GGA-PBE run on rock-salt scandium arsenide (#225), neutral V_As, periodic cell with 32 atoms finished: average DOS within approximately ±0.4 eV of the Fermi level = 0.263 states/eV per atom
GGA-PBEsol run on rhombohedral tricalcium silicate (#160), S_O (site 1 of 9), site fraction 1/15 finished: a-axis length = 7.193 angstrom, unit cell dimension c = 25.60 angstrom, mean distance between the dopant and the closest atom = 2.103 angstrom, volumetric strain based on volume per atom = 5.118 %
GGA-PBE run on strontium hafnium titanium oxide Sr2HfTiO6 (#87), neutral V_Hf, periodic cell with 40 atoms finished: average outward displacement of the defect's nearest neighbors = 0.082 angstrom, largest atomic shift in the host crystal = 0.206 angstrom
LDA run on As2Ga2InSb (#156), (11-20) facet, 4.3 Å thick finished: IP = 5.2 eV